Calculated properties

OH-terminated amorphous SiO2 (4.1 OH nm⁻²), reaction O-[C3H9Si]* + AlMe2(OiPr) → O-AlMe(OiPr)* + [C3H9Si]Me (AlMe2(OiPr) = isopropoxodimethylaluminium) at a full inhibitor layer of (dimethylamino)trimethylsilane (bound by SiMe3(NMe2) + H* → SiC3H9* + C2H7N; 2.8 per nm²), 1.45 nm² cell, gas at 10 Pa | transition-state theory on rev-vdW-DF2//r2SCAN+rVV10 (remark: not checked against measurements; one patch of a glass that a learned potential made; the slab has a lower form; with estimated vibrations) | log10 of the net rate per site in s⁻¹ at 150 °C, for this reaction in the absence of competing ones -18.0 | log10 of the net rate per site in s⁻¹ at 250 °C, for this reaction in the absence of competing ones -15.4 | log10 of the net rate per site in s⁻¹ at 350 °C, for this reaction in the absence of competing ones -13.6